(102) Mg2InVN4 surface in I-42m by r2SCAN+rVV10 => VBM depth below vacuum 4.37 eV
TiTa2Si2B4 in Immm by r²SCAN => mass per unit volume 8.90 g/cm^3, energy relative to competing phases 48 meV per atom, E_coh 6.81 eV atom⁻¹, electronic DOS g(E_F) 0.14 per eV per atom
Rh2InSn2Sb in Fmm2 by r²SCAN => volume 19.7 Å3/atom
HfPt5Al2 in I4/mmm, elements: metals by r²SCAN => E_form of the lowest-energy stoichiometric antisite pair 1.87 eV